First-principles data

According to r2SCAN+rVV10, AlEt3 adsorbed on hydroxylated bixbyite Y2O3(111), with 3.1 bridging OH per nm² (molecular adsorbate, areal density 0.52 nm⁻²) has a shortest C-Y bond length between adsorbate and surface of 2.88 Å, a shortest Al-O bond length between adsorbate and surface of 1.80 Å and a largest-magnitude change in Al-C bond length on adsorption (signed) of 0.107 Å.